PBEsol on HSE06 geometries run on amorphous HfO2 on amorphous InGa3Zn2O8, O vacancy with added N (charge +5; 0.3 Å into the amorphous HfO2 from the interface; nearest its centre are N at 0.0 Å, O at 1.2 Å and O at 1.3 Å) in a stack (remark: atoms' shifts narrowly missed their lab check; one small model of the interface; includes a wider rearrangement of the stack; atoms move off their sites) finished: defect-induced initial-state Zn 2p core-level shift for one atom 2.8 Å from the defect center = 1.11 eV, defect-induced initial-state Hf 4f core-level shift for one atom 3.2 Å from the defect center = 0.69 eV, initial-state O 1s core-level shift (CLS) in binding energy due to the defect for a single atom at 3.3 Å from its centre (3rd highest in value of 3 inequivalent sites there) = 0.42 eV, initial-state contribution to the defect-induced O 1s binding-energy shift ΔEB of an individual atom 3.3 Å from the defect center (algebraically 2nd highest of 3 distinct shifts at that distance) = 0.59 eV, defect-induced O 1s XPS binding energy shift in the initial-state approximation for the one atom of the highest-valued of 3 types located 3.3 Å from the center of the defect = 0.74 eV, defect-induced initial-state Hf 4f core-level shift for one atom 3.4 Å from the defect center = 0.59 eV
RPBE run on a single F adatom on Al(100) (remark: not checked against measurements) finished: atomic adsorption energy with respect to the isolated atom (negative means binding) = -4.904 eV
r2SCAN run on a-InGaZnO (In:Ga:Zn = 4:2:3), O atom (bonded to 3 In; to 3 In and 1 Zn without the defect; 2.76 Å from the defect) at an O vacancy holding two H (charge 0; as two H on metals; the missing O was bonded to 1 In, 1 Ga and 2 Zn; nearest metals Ga at 1.6 Å, Zn at 1.9 Å, In at 2.5 Å, Zn at 2.7 Å and Zn at 3.4 Å) (remark: not checked against measurements; a learned potential made the glass; with the core hole its sign may differ) finished: initial-state chemical shift of the O 1s binding energy from its mean in the defect-free film = -0.17 eV, initial-state O 1s core-level binding energy shift relative to the same atom in the defect-free structure = -0.20 eV
r2SCAN on HSE06 geometries run on HfZrO4 (space group Pc), Al on Zr's site next to W on Hf's site, polar orthorhombic phase, Hf and Zr in alternate (001) planes, charge -3, spin 1, about C1 symmetry, nucleus: O with 1 Al at 1.83 Å, 1 W at 2.09 Å and 1 Zr at 2.12 Å, 2.09 Å from the atom with the most spin finished: N↑ − N↓ in the atom's Voronoi cell = 0.107 electrons
RPBE at r2SCAN's lattice run on HfO2 (space group Pca21), C on O's site next to interstitial H, charge +3, at a 3-fold site of O, C1 symmetry finished: length of the defect's H-C bond = 1.101 Å
harmonic transition-state theory on r2SCAN+rVV10//rev-vdW-DF2 run on SiH₃CH₃* → SiH₂CH₃* + H* on the Ni-terminated δ-Ni₂Si(100) surface (b < a < c setting) with 5.7 Cl/nm² preadsorbed, in-plane cell area 1.05 nm² (remark: the same calculation in rev-vdW-DF2 missed its lab check on clean surfaces' barriers; the layer rearranges into a higher form than its reference, and a lower one may exist; the saddle is mainly another motion than the bond's breaking) finished: log10 of the site-normalized backward rate constant in s⁻¹ at unit coverages, 300 °C = 8.4
r2SCAN on HSE06 geometries run on alpha-aluminium oxide (space group R-3c), Y atom occupying an Al lattice site neighboring a Mg atom occupying an Al lattice site, charge 0, spin 1/2, about C1 symmetry, nucleus: Y with 8 O at 2.07 to 3.05 Å, part of the defect, 4.12 Å from the atom with the most spin finished: N↑ − N↓ in the atom's Voronoi cell = 0.013 electrons
r2SCAN run on amorphous In-Zn mixed oxide with a molar In-to-Zn ratio of 1:1, Zn atom (bonded to 4 O; 2.31 Å from the defect) at interstitial H (charge +1; as a hydroxyl; nearest metals Zn at 2.3 Å, Zn at 2.3 Å, Zn at 2.6 Å, Zn at 2.9 Å and In at 3.0 Å) (remark: such values missed their lab check; a learned potential made the glass) finished: C_Q(⁶⁷Zn) = -20.2 MHz, asymmetry parameter η of the electric field gradient tensor = 0.71
rev-vdW-DF2 run on an adlayer of CH3 on Ir(100), 1.19 nm² cell (remark: at best metastable in rev-vdW-DF2; a forced packing, past saturation; lies above a mixture of thinner and denser layers in rev-vdW-DF2) finished: mean adsorption energy per adsorbate at 12.6 per nm² (negative values mean binding) = -1.46 eV
rev-vdW-DF2 with HSE06 band edges run on cubic strontium titanium oxide, Ag atom occupying a Ti lattice site, each chemical potential set to the energy per atom of the pure element (remark: not checked against measurements) finished: formation energy for EF in the middle of the band gap = 11.03 eV, energetically most favorable charge state, Fermi level halfway between VBM and CBM = -1 e
rev-vdW-DF2 run on (101) surface of α-cristobalite SiO₂ with 4.9 Q³ silanols/nm², band of the torsion of OH bonded to Si (2 modes per cell) at the reacting site before the step Zr-O-H* + HfCl4 → Zr-O-HfCl3* + HCl (earlier: ZrCl4 binds at O-H and loses Cl as HCl, then H2O replaces the grafted group's Cl with OH, releasing HCl (three times)), in-plane cell area of 1.6 nm² (remark: not checked against measurements) finished: IIR per cell (E ⊥ surface) = 20 km/mol
r2SCAN run on zinc-blende GaAs (space group F-43m), S on As's site next to interstitial H, charge 0, C3v symmetry, local vibrational mode: the 3rd highest of 4, 2-fold degenerate (remark: may lie within the host's longitudinal optical band) finished: harmonic isotope shift for ³²S → ³⁴S at the S atom of the defect = -2.5 cm^-1
r2SCAN run on wurtzite ZnS with Cd on 8.33% of the cation sites, stress-free, one quasi-random Zn44Cd4S48 cell, single domain (remark: not checked against measurements) finished: C11 = 122 GPa, C12 = 58 GPa, C13 = 45 GPa, C33 = 144 GPa, C44 = 28 GPa
ωB97X-D3(BJ) run on gas-phase protolysis MoHCp(CO)3 + HI → MoCpI(CO)3 + H2 finished: reacting Mo-H bond length in reactant 1 = 1.70 Å, MBO of the reacting Mo–H bond in reactant 1 = 0.72, q(Mo) (Hirshfeld, reactant 1) = 0.30 e, bond distance d(H–I) (reactant 2, reacting bond) = 1.61 Å, Mayer's bond order for the reacting hydrogen-iodine bond in the second-listed reactant = 0.99
PBEsol run on Se-doped Cu(111)/bcc Ta(110) coincidence interface, one solute per 0.78 nm² of interface, lattice-matched at 14:10 surface cells with a 10.2° twist, mismatch strain of 3.1% and -2.7% taken up by Ta (remark: the same calculation in r2SCAN missed its lab check; an idealized interface, with no sites tried inside the Ta; the conductor would break within itself first) finished: effect of solute on work of separation, per solute atom, Rice-Wang (positive = cohesion-enhancing, negative = embrittling), Cu-side fracture surface carrying the solute = -1.27 eV
r2SCAN run on amorphous In-Zn oxide (In:Zn = 1:2), In atom (with a share of the trapped electrons; neighbours O at 2.14, 2.15 and 2.20 Å; nearest metal Zn at 2.58 Å; 1.81 Å from the defect) at an O vacancy (charge 0; the missing O was bonded to 2 In and 2 Zn; nearest metals In at 1.8 Å, Zn at 1.8 Å, Zn at 2.5 Å, In at 2.7 Å and Zn at 3.1 Å) (remark: such values missed their lab check, which had only other elements; a learned potential made the glass) finished: ¹¹⁵In quadrupolar coupling constant C_Q = 410 MHz, asymmetry parameter η of the electric field gradient tensor = 0.45
rev-vdW-DF2 run on atomic I adsorbed on Rh(111) precovered with 2.5 Me-amd per nm², 1.57 nm² cell, Me-amd: N,N'-dimethylacetamidinate (remark: this method missed its lab check on clean surfaces; the clean surface's cell may differ in width) finished: change in adsorbate binding energy from the clean surface (positive = weakened, negative = strengthened) = -0.03 eV
HSE06 run on gallium(III) nitride (GaN), Mn atom occupying a Ga lattice site neighboring a F atom occupying a N lattice site, charge -1, spin 5/2, about C1 symmetry, nucleus: N with 3 Ga at 1.89 to 1.92 Å and 1 Mn at 2.09 Å, 2.09 Å from the atom with the most spin finished: ¹⁴N isotropic hyperfine coupling constant = 1.90 MHz, nitrogen-14 anisotropic hyperfine parameter (A∥ − a)/2 = 0.43 MHz, ¹⁴N nuclear quadrupole coupling constant = -1.61 MHz, ηQ = 0.26, N↑ − N↓ in the atom's Voronoi cell = 0.062 electrons, l = 0 projected spin population in the atom's PAW sphere = 0.003 electrons
r2SCAN with HSE06 band edges run on Zn4SeS3 (space group P-43m), Rh on Zn's site, an ordered alloy finished: zero-phonon line energy E_ZPL for capture of a hole by the defect with charge -1 = 2.19 eV, relaxation energy for hole capture in charge state -1 = 0.42 eV, average phonon energy for hole capture in charge state -1 = 23 meV, lower bound on the Huang–Rhys factor S for hole capture in charge state -1 = 18.0, classical energy barrier for hole capture by multiphonon emission at charge -1 = 1.86 eV, full width at half maximum of the emission band at 300 K for hole capture at charge -1 = 0.36 eV
binary-encounter-Bethe (BEB) theory on G0W0 levels//ωB97X-D3(BJ) run on gaseous RhMe(CO)2, name: dicarbonyl(methyl)rhodium (remark: not checked against measurements) finished: Maxwellian EII rate coefficient at kT_e = 2 eV = 6.5e-16 m³/s, Maxwellian EII rate coefficient at kT_e = 3 eV = 4.3e-15 m³/s, Maxwellian EII rate coefficient at kT_e = 5 eV = 2.4e-14 m³/s, Maxwellian EII rate coefficient at kT_e = 10 eV = 1.1e-13 m³/s
DD-PBE0 on HSE06 geometries run on aluminum nitride (AlN), Ru atom occupying an Al lattice site, charge +2, spin 1/2, about Cs symmetry, nucleus: N with 1 Ru at 1.86 Å and 3 Al at 1.96 to 2.01 Å, 1.86 Å from the atom with the most spin finished: ¹⁴N isotropic hyperfine coupling constant = 0.57 MHz, nitrogen-14 anisotropic hyperfine parameter (A∥ − a)/2 = 5.76 MHz, ¹⁴N nuclear quadrupole coupling constant = 1.92 MHz, N↑ − N↓ in the atom's Voronoi cell = 0.090 electrons
DD-r2SCAN run on germanium (Ge), substitutional Sn atom neighboring a substitutional S atom, total magnetic moment 0 μB for q = +2 and 1 μB for q = +1 (remark: such values missed their lab check) finished: Eem^vert (e⁻ capture, initial q = +2) = 0.44 eV, vertical optical ionization energy, electron to the conduction band, initial charge state +1 = 0.51 eV, vertical emission energy for radiative hole capture at charge state +1 = 0.19 eV, Franck-Condon photoionization energy for hole release from charge +2 = 0.26 eV
ωB97M-V//ωB97X-D3(BJ) run on gaseous Te(OtBu), name: (tert-butoxo)tellurium (remark: not checked against measurements) finished: AEA = 1.83 eV
PBEsol ΔSCF on r2SCAN+rVV10 geometries run on bare (111)-oriented copper surface, C atom (in C6H14N; bonded to H, N and 2 C; one of 2 alike) of the adsorbed product of the step SiH3(NiPr2) → SiH3* + NiPr2*, surface coverage 1.14 nm⁻² (remark: its lab check passed, but had no case like this; the product may have lower forms) finished: C 1s core-level binding energy relative to EF (calibrated against one experimental peak) = 285.11 eV